crystal	space group	system	theory	remark	result
single-layer MoS2 with an amorphous HfO2 overlayer	-	O atom (bonded to 1 H at 0.96 Å and 2 Hf at 2.12 to 2.18 Å; 1.2 Å into the amorphous HfO2 from the interface) in a stack	HSE06 ΔSCF on HSE06+D3(BJ) geometries	atoms' shifts narrowly missed their lab check; one small model of the interface	ΔE_B(O 1s) referenced to the average line position inside the a-HfO2 layer 1.56 eV
alpha-Ti	P63/mmc	Pt on Ti's site	RPBE	the same calculation in PBEsol missed its lab check	relaxation volume -4.7 Å^3; dE_f/dε for biaxial strain in the (001) plane, tension positive 42 meV/%; dE_f/dε (uniaxial stress ∥ [100], tensile ε > 0) 13 meV/%
reaction Ru(C6H6)(chd)* → Ru(cyclo[CCHCHCHCHCH])(chd)* + H* on Ru(0001) precovered with 7.5 NH per nm²	-	1.59 nm² cell, chd: 1,3-cyclohexadiene	rev-vdW-DF2	-	transition-state C–H bond length for the bond being broken 1.29 Å; magnitude of the imaginary vibrational wavenumber at the saddle point, slab kept rigid 145 cm-1; q_Bader(ads) at the TS -0.19 e; ZPE correction to E_a,fwd -0.15 eV
amorphous HfO2 surface bearing 6.7 OH groups per nm²	-	reaction [C6H5N]H* + Ru(EtCp)2 → [C6H5N]Ru(EtCp)* + EtCpH (Ru(EtCp)2 = bis(ethylcyclopentadienyl)ruthenium) at a full inhibitor layer of aniline (bound by aniline + OH* → C6H6N* + H2O; 4.2 per nm²), less one molecule per cell,, 1.19 nm² supercell	ωB97M-V//r2SCAN+rVV10	not checked against measurements; one patch of a glass that a learned potential made	transition-state energy relative to the separated reactants 2.29 eV; E_a from the adsorbed state 3.22 eV; final-state energy with products adsorbed, relative to reactants at infinite separation 1.69 eV; energy of the separated products relative to the separated reactants 1.99 eV
TaF5-adsorbed hydroxylated m-ZrO2 (-111) surface, 4.5 bridging OH groups/nm²	-	molecular adsorption, coverage 0.75 nm⁻²	ωB97M-V//r2SCAN+rVV10	not checked against measurements; counts from the monomer, though the vapour can be largely dimers; a bond of the surface opens	energy of adsorption, negative when adsorption is favorable -3.85 eV
L12 LuAl3	-	relaxed using the r2SCAN functional	LAK + Boltzmann transport with a constant mean free path	the same calculation in r2SCAN missed its lab check	Hall carrier concentration n_H at 295 K (from the magnitude of the mean R_H) 10.8 ×10²² cm⁻³; Hall mobility at 295 K normalized to a 1 nm mean free path 0.435 cm²/Vs
the reaction CH3CNHCH3* → CH3CNHCH2* + H* on Rh(111)	-	-	rev-vdW-DF2	this method missed its lab check	barrier height from the adsorbed reactant to the transition state 0.84 eV
dissociation of adsorbed AlH(CH3)2Cl into adsorbed AlH(CH3)2 and Cl on the Al/Sc-terminated Al3Sc(111) surface	-	-	RPBE//rev-vdW-DF2	this method puts whole depositions too far uphill	Δ_rE for separately adsorbed species 0.00 eV